GaInPSb [No. 160] / HSE06 / DOS near E<sub>F</sub> (about ±0.2 eV) 0.059 states/eV per atom
PtLaSi [No. 109], -1.5% biaxial strain in the (001) plane / LDA / DOS near E<sub>F</sub> (about ±0.2 eV) 0.633 states/eV per atom / average in-plane stress (tensile positive) -2.394 GPa
Ag<sub>3</sub>AuLa<sub>2</sub> [No. 25], at 4 GPa / r2SCAN / DOS near E<sub>F</sub> (about ±0.2 eV) 0.807 states/eV per atom
Al2Si [P4/nmm], on the lattice of Mg2Si / HSE06 / DOS near E<sub>F</sub> (about ±0.2 eV) 0.389 states/eV per atom
CuGaGe [F-43m] / HSE06 / DOS near E<sub>F</sub> (about ±0.2 eV) 0.281 states/eV per atom / Fermi-surface average of v<sub>F</sub> 12.84 10⁵ m/s / shear modulus (VRH average) 25.56 GPa / Young's modulus E in the Hill approximation 69.79 GPa / C<sub>11</sub> 109.1 GPa / C<sub>12</sub> 74.66 GPa
Ga<sub>2</sub>CuLaMg [No. 119] / LAK / DOS near E<sub>F</sub> (about ±0.2 eV) 0.417 states/eV per atom
BiTi<sub>2</sub> [No. 139], +2% biaxial strain in the (100) plane / HISS (remark: doubtful: the cells may be in different spin or electronic states, so their differences needn't come from the stated change) / DOS near E<sub>F</sub> (about ±0.2 eV) 0.512 states/eV per atom / strain energy 4.864 meV/atom
VTiI<sub>6</sub> [No. 162] / LDA (remark: not the ground state) / DOS near E<sub>F</sub> (about ±0.2 eV) 0.833 states/eV per atom / spin polarisation near the Fermi level 70.00 % / maximum local spin moment 2.028 μB
Cu<sub>2</sub>Ta<sub>3</sub> [No. 139] / HSE12s / DOS near E<sub>F</sub> (about ±0.2 eV) 0.454 states/eV per atom
Cu<sub>3</sub>Zr<sub>2</sub>Si [No. 166] / PBEsol / DOS near E<sub>F</sub> (about ±0.2 eV) 0.883 states/eV per atom / spin polarisation near the Fermi level 9.76 % / shear modulus (VRH average) 75.26 GPa / Young's modulus E in the Hill approximation 193.8 GPa / C<sub>11</sub> 255.1 GPa / C<sub>12</sub> 106.5 GPa
Ti<sub>3</sub>STe<sub>5</sub> [No. 156], on the lattice of Hf3STe5 / vdW-DF / DOS near E<sub>F</sub> (about ±0.2 eV) 0.547 states/eV per atom
MgIr<sub>3</sub> [No. 65] / vdW-DF-cx / DOS near E<sub>F</sub> (about ±0.2 eV) 0.780 states/eV per atom / Fermi-surface average of v<sub>F</sub> 4.995 10⁵ m/s
W<sub>2</sub>VC<sub>2</sub>N [No. 38] / HISS / DOS near E<sub>F</sub> (about ±0.2 eV) 0.059 states/eV per atom
GaTiSi [No. 63] / LDA / DOS near E<sub>F</sub> (about ±0.2 eV) 0.526 states/eV per atom
AlSn<sub>3</sub>Ca<sub>2</sub> [No. 8], on the lattice of Ca2Ga3Al / r2SCAN+SOC / DOS near E<sub>F</sub> (about ±0.2 eV) 0.423 states/eV per atom
Sc<sub>2</sub>Mg<sub>2</sub>Si<sub>2</sub>O [No. 139] / HSE06 / DOS near E<sub>F</sub> (about ±0.2 eV) 0.052 states/eV per atom